Computed values

With AMSET without the carriers' screening of phonons (r²SCAN's bands fitted to HSE06's, with spin-orbit coupling), we obtain for monoclinic Cu2AgSnP7 in P21, #4 a mobility of electrons at 600 K by AMSET of 208 cm²/(V s), a Seebeck coefficient with 10¹⁹ electrons per cm³ at 600 K by AMSET of -395 μV/K, a mobility of electrons at 600 K by AMSET along the second-best axis of 228 cm²/(V s), a rate at which polar phonons scatter electrons in the pure crystal at 600 K of 16.5 per ps, a share of polar phonons in the pure crystal's scattering of electrons at 600 K of 85 % and a conductivity with 10¹⁹ electrons per cm³ at 600 K by AMSET of 210 S/cm.

With AMSET without the carriers' screening of phonons (r²SCAN's bands fitted to HSE06's, with spin-orbit coupling), we obtain for tetragonal AgCu2TaTe4 in P-42m, #111 (temperature: 600, bands: hse06, carriers: electrons, doping: 19) a mobility of electrons at 600 K by AMSET of 26 cm²/(V s), a mobility of electrons at 600 K by AMSET along the second-best axis of 30 cm²/(V s), a share of polar phonons in the pure crystal's scattering of electrons at 600 K of 80 %, a rate at which polar phonons scatter electrons in the pure crystal at 600 K of 37.6 per ps, a mobility with 10¹⁹ electrons per cm³ at 600 K by AMSET of 17 cm²/(V s) and a conductivity with 10¹⁹ electrons per cm³ at 600 K by AMSET of 28 S/cm.

With AMSET without the carriers' screening of phonons (r²SCAN's bands fitted to HSE06's, with spin-orbit coupling), we obtain for InSbSe3 in C2/m (temperature: 600, bands: hse06, carriers: electrons, doping: 19) a mobility of electrons at 600 K by AMSET of 41 cm²/(V s), a mobility of electrons at 600 K by AMSET along the second-best axis of 47 cm²/(V s), a share of polar phonons in the pure crystal's scattering of electrons at 600 K of 99 %, a rate at which polar phonons scatter electrons in the pure crystal at 600 K of 143.8 per ps, a mobility with 10¹⁹ electrons per cm³ at 600 K by AMSET of 38 cm²/(V s) and a conductivity with 10¹⁹ electrons per cm³ at 600 K by AMSET of 60 S/cm.

Calculations on orthorhombic KBaBi in Pnma, #62 (temperature: 600, bands: hse06, carriers: electrons, doping: 19) with AMSET without the carriers' screening of phonons (r²SCAN's bands fitted to HSE06's, with spin-orbit coupling) yield a mobility of electrons at 600 K by AMSET of 83 cm²/(V s), a mobility of electrons at 600 K by AMSET along the second-best axis of 87 cm²/(V s), a share of polar phonons in the pure crystal's scattering of electrons at 600 K of 99 %, a rate at which polar phonons scatter electrons in the pure crystal at 600 K of 136.0 per ps, a mobility with 10¹⁹ electrons per cm³ at 600 K by AMSET of 66 cm²/(V s) and a conductivity with 10¹⁹ electrons per cm³ at 600 K by AMSET of 105 S/cm.

With AMSET without the carriers' screening of phonons (r²SCAN's bands fitted to HSE06's, with spin-orbit coupling), we obtain for hexagonal Ba2YMgSb3 in P63/mmc, #194 (temperature: 600, bands: hse06, carriers: electrons, doping: 19) a mobility of electrons at 600 K by AMSET of 18 cm²/(V s), a mobility of electrons at 600 K by AMSET along the second-best axis of 26 cm²/(V s), a share of polar phonons in the pure crystal's scattering of electrons at 600 K of 96 %, a rate at which polar phonons scatter electrons in the pure crystal at 600 K of 197.3 per ps, a mobility with 10¹⁹ electrons per cm³ at 600 K by AMSET of 18 cm²/(V s) and a conductivity with 10¹⁹ electrons per cm³ at 600 K by AMSET of 34 S/cm.

With AMSET without the carriers' screening of phonons (r²SCAN's bands fitted to HSE06's, with spin-orbit coupling), we obtain for trigonal BaCu2SnTe2Se2 in P3121, #152 (temperature: 600, bands: hse06, carriers: electrons, doping: 19) a mobility of electrons at 600 K by AMSET of 33 cm²/(V s), a mobility of electrons at 600 K by AMSET along the second-best axis of 35 cm²/(V s), a share of polar phonons in the pure crystal's scattering of electrons at 600 K of 93 %, a rate at which polar phonons scatter electrons in the pure crystal at 600 K of 73.4 per ps, a mobility with 10¹⁹ electrons per cm³ at 600 K by AMSET of 28 cm²/(V s) and a conductivity with 10¹⁹ electrons per cm³ at 600 K by AMSET of 45 S/cm.

Calculations on GeSiTe3 in R-3 (temperature: 600, bands: hse06, carriers: electrons, doping: 19) with AMSET without the carriers' screening of phonons (r²SCAN's bands fitted to HSE06's, with spin-orbit coupling) yield a mobility of electrons at 600 K by AMSET of 60 cm²/(V s), a mobility of electrons at 600 K by AMSET along the second-best axis of 85 cm²/(V s), a share of polar phonons in the pure crystal's scattering of electrons at 600 K of 82 %, a rate at which polar phonons scatter electrons in the pure crystal at 600 K of 38.9 per ps, a mobility with 10¹⁹ electrons per cm³ at 600 K by AMSET of 40 cm²/(V s) and a conductivity with 10¹⁹ electrons per cm³ at 600 K by AMSET of 64 S/cm.

Calculations on monoclinic In2Se3 in C2, #5 (temperature: 600, bands: hse06, carriers: electrons, doping: 19) with AMSET without the carriers' screening of phonons (r²SCAN's bands fitted to HSE06's, with spin-orbit coupling) yield a mobility of electrons at 600 K by AMSET of 20 cm²/(V s), a mobility of electrons at 600 K by AMSET along the second-best axis of 21 cm²/(V s), a share of polar phonons in the pure crystal's scattering of electrons at 600 K of 90 %, a rate at which polar phonons scatter electrons in the pure crystal at 600 K of 196.6 per ps, a mobility with 10¹⁹ electrons per cm³ at 600 K by AMSET of 20 cm²/(V s) and a conductivity with 10¹⁹ electrons per cm³ at 600 K by AMSET of 31 S/cm.

Calculations on tetragonal Tl2CdSiTe4 in I-42m, #121 (temperature: 600, bands: hse06, carriers: electrons, doping: 19) with AMSET without the carriers' screening of phonons (r²SCAN's bands fitted to HSE06's, with spin-orbit coupling) yield a mobility of electrons at 600 K by AMSET of 11 cm²/(V s), a mobility of electrons at 600 K by AMSET along the second-best axis of 11 cm²/(V s), a share of polar phonons in the pure crystal's scattering of electrons at 600 K of 96 %, a rate at which polar phonons scatter electrons in the pure crystal at 600 K of 256.4 per ps, a mobility with 10¹⁹ electrons per cm³ at 600 K by AMSET of 11 cm²/(V s) and a conductivity with 10¹⁹ electrons per cm³ at 600 K by AMSET of 17 S/cm.